Calculated properties

Calculations on monoclinic ZrO2 in P2_1/c with SevenNet-0 (machine-learned potential) yield an energy relative to the Pca21 structure of -23.12 meV/atom.
Calculations on fluorite HfO2 with DFT-PBE (remark: doubtful: it includes the strain energy of another functional's geometry) yield an energy relative to the Pca21 structure of 55.62 meV/atom.